Q: What does MACE-MPA-0 (machine-learned potential) give for ScRbSiO₄ [P6₃, no. 173]?
A: The bulk modulus is 38 GPa.